gas-phase reaction Cr(PF3)3 → Cr(PF3)2 + PF3 by PBE0-D3(BJ) (remark: a ground state's spin is unsure) -> reactant Cr-P distance to the leaving group 2.303 Å, cumulative Wiberg-Mayer bond order of the leaving ligand to the remaining fragment 0.64, relaxed stretching force constant of the bond being broken 121 N/m, QTAIM charge of the leaving ligand in the reactant -0.19 e, ΔE_elec for dissociation into unrelaxed fragments 125 kJ mol⁻¹
the gas-phase reaction Cr(CO)5(PEt3) → Cr(CO)5 + PEt3 by PBE0-D3(BJ) -> reactant Cr-P distance to the leaving group 2.353 Å, cumulative Wiberg-Mayer bond order of the leaving ligand to the remaining fragment 0.45, relaxed stretching force constant of the bond being broken 142 N/m, QTAIM charge of the leaving ligand in the reactant 0.24 e, ΔE_elec for dissociation into unrelaxed fragments 239 kJ mol⁻¹
gas-phase reaction Cr(PF3)6 → Cr(PF3)5 + PF3 by PBE0-D3(BJ) -> reactant Cr-P distance to the leaving group 2.191 Å, cumulative Wiberg-Mayer bond order of the leaving ligand to the remaining fragment 0.72, relaxed stretching force constant of the bond being broken 201 N/m, QTAIM charge of the leaving ligand in the reactant -0.09 e, ΔE_elec for dissociation into unrelaxed fragments 225 kJ mol⁻¹